DFT-r2SCAN run on alpha-Al2O3 (R-3c), nitrogen incorporated on the oxygen sublattice next to zirconium incorporated on the aluminum sublattice, in its lowest form at each charge (remark: the supercell may bias an open shell's anisotropy; not checked against measurements) finished: lowest principal value of the force dipole tensor at defect charge q = +1, Fermi level at the top of the valence band (positive when it dilates the crystal) = 16.8 eV, second-largest principal value of the elastic dipole tensor Pij at q = +1 with the Fermi level at the valence band edge (positive sign for expansion) = 19.8 eV, highest principal component of the elastic dipole tensor, P_max (charge state +1, Fermi level at the valence band maximum, positive for expansion of the host) = 23.7 eV
ωB97M-V//ωB97X-D3(BJ) run on homogeneous gas reaction in which Rh(CH2CHCH2)(CO) oxidatively adds GeH4 to afford RhH(CH2CHCH2)(GeH3)(CO) (remark: this method missed its lab check on transition metals' reaction enthalpies; the bond is only partly broken in the product) finished: enthalpy change of the reaction at 298 K = -122.0 kJ mol⁻¹, ΔrG(100 °C, 1 bar) = -67.3 kJ mol⁻¹, ΔrG(200 °C, 1 bar) = -52.3 kJ mol⁻¹, ΔrG(300 °C, 1 bar) = -37.4 kJ mol⁻¹, ΔrG(400 °C, 1 bar) = -22.6 kJ mol⁻¹
DFT-r2SCAN run on an extra Tl atom in porous organosilicate glass (SiCOH) with two methyl groups to three Si, charge +1, mean over cells (remark: the glass is a bond-switching model) finished: QTAIM charge of Tl at the start of migration = 0.85 e, total magnetic moment in the initial state of migration = 0.0 μ_B, shortest interatomic distance to Tl in the initial state of migration = 2.83 Å, host strain energy at the start of the migration path = 0.34 eV
harmonic transition-state theory on RPBE//rev-vdW-DF2 run on dissociation step *Mo(C6H6)2 → *Mo(C6H6) + *C6H6 on the (321) facet of Mo (remark: an adsorbate's ring lies on the surface, and has nearly left its metal; close to its periodic image, so may depend on the cell's size; the barrier may be too low, as DFT didn't follow the whole path; DFT didn't follow the whole path; an earlier saddle may be higher) finished: log10 of the forward rate constant in s⁻¹ at 200 °C = 9.6, log10 of the forward rate constant in s⁻¹ at 300 °C = 10.2, log10 of the forward rate constant in s⁻¹ at 400 °C = 10.6, log₁₀(k_−1/s⁻¹), reverse step, per site with θ = 1 for each reacting adsorbate, T = 300 °C = 4.7